r2SCAN+SOC predicts that n-type carriers in AgBS₂ (No. 161) has a Seebeck coefficient at 600 K and a carrier concentration of 1e+18 cm⁻³ of -733 uV/K, a Seebeck coefficient at 600 K and a carrier concentration of 1e+19 cm⁻³ of -534 uV/K, a Seebeck coefficient at 600 K and a carrier concentration of 1e+20 cm⁻³ of -336 uV/K and a Seebeck coefficient at 600 K and a carrier concentration of 1e+21 cm⁻³ of -141 uV/K.

r2SCAN+SOC gives n-type carriers in GaO₁₂P₃Zr₂ (No. 167) (remark: The electrons are so heavy that they may hop rather than move in bands, which the calculation assumes) a Seebeck coefficient at 600 K and a carrier concentration of 1e+18 cm⁻³ of -797 uV/K, a Seebeck coefficient at 600 K and a carrier concentration of 1e+19 cm⁻³ of -598 uV/K, a Seebeck coefficient at 600 K and a carrier concentration of 1e+20 cm⁻³ of -400 uV/K and a Seebeck coefficient at 600 K and a carrier concentration of 1e+21 cm⁻³ of -203 uV/K.

HSE06+SOC gives n-type carriers in GeLaO₅Sc (No. 15) a Seebeck coefficient at 600 K and a carrier concentration of 1e+18 cm⁻³ of -488 uV/K, a Seebeck coefficient at 600 K and a carrier concentration of 1e+19 cm⁻³ of -293 uV/K and a Seebeck coefficient at 600 K and a carrier concentration of 1e+20 cm⁻³ of -121 uV/K.

HSE06+SOC gives n-type carriers in zinc-blende magnesium sulfide a Seebeck coefficient at 600 K and a carrier concentration of 1e+18 cm⁻³ of -418 uV/K, a Seebeck coefficient at 600 K and a carrier concentration of 1e+19 cm⁻³ of -228 uV/K and a Seebeck coefficient at 600 K and a carrier concentration of 1e+20 cm⁻³ of -102 uV/K.

r2SCAN+SOC predicts that n-type carriers in AlB₂Rh₅Sc₂ (No. 127) (remark: The undoped crystal's own electrons and holes change the coefficient by 10 μV/K or more up to 10²¹ per cm³ at 300 K, up to 10²¹ at 600 K and up to 10²¹ at 900 K, and the second set's often at heavier doping and lower temperature too. Those values, of which some even have their sign reversed, hang on the overlap, and on giving electrons and holes the same relaxation time. r2SCAN can close a real gap. HSE06 gives these bands no gap) has a Seebeck coefficient at 600 K and a carrier concentration of 1e+18 cm⁻³ of 34 uV/K, a Seebeck coefficient at 600 K and a carrier concentration of 1e+19 cm⁻³ of 34 uV/K, a Seebeck coefficient at 600 K and a carrier concentration of 1e+20 cm⁻³ of 34 uV/K and a Seebeck coefficient at 600 K and a carrier concentration of 1e+21 cm⁻³ of 26 uV/K.

HSE06+SOC gives n-type carriers in C₂CsN₅ (No. 15) a Seebeck coefficient at 600 K and a carrier concentration of 1e+18 cm⁻³ of -750 uV/K, a Seebeck coefficient at 600 K and a carrier concentration of 1e+19 cm⁻³ of -552 uV/K, a Seebeck coefficient at 600 K and a carrier concentration of 1e+20 cm⁻³ of -354 uV/K and a Seebeck coefficient at 600 K and a carrier concentration of 1e+21 cm⁻³ of -156 uV/K.

r2SCAN+SOC predicts that n-type carriers in BrCuH₆N₂ (No. 15) has a Seebeck coefficient at 600 K and a carrier concentration of 1e+18 cm⁻³ of -497 uV/K, a Seebeck coefficient at 600 K and a carrier concentration of 1e+19 cm⁻³ of -301 uV/K and a Seebeck coefficient at 600 K and a carrier concentration of 1e+20 cm⁻³ of -126 uV/K.

r2SCAN+SOC gives n-type carriers in zinc silicate (No. 121) a Seebeck coefficient at 600 K and a carrier concentration of 1e+18 cm⁻³ of -456 uV/K, a Seebeck coefficient at 600 K and a carrier concentration of 1e+19 cm⁻³ of -262 uV/K and a Seebeck coefficient at 600 K and a carrier concentration of 1e+20 cm⁻³ of -99 uV/K.